Calculated properties

cubic BaSnO3, -1% uniaxial strain along [001] by PBE -> m_e* 0.13 m_e [experiment: BaSnO3 (Pm-3m): electron mass = 0.4 m_e (film, 298 K, La-doped, epitaxial on (001) SrTiO3, from thermopower vs carrier density)]
Mo3ReS6Se2 (P3m1) by GFN1-xTB (tight binding) (remark: doubtful: it relaxed to a cell whose proportions differ from the given one's by over 8%) -> volume 18 Å³/atom
Ba2TiSnO6 (P4/mmm), +1.5% biaxial strain in the (110) plane by rigid-ion Morse (force field) -> volume 14 Å³/atom
V2TaNbO8 (vanadium tantalum niobium oxide) (Pm), spins alternating (010) planes by r2SCAN+rVV10 -> magnetization M 0.0 μB/atom